Computed values

rhombohedral MgCu3 (R-3m, no. 166) by DFT (r2SCAN) -> shear modulus G 43 GPa, Young's modulus 113 GPa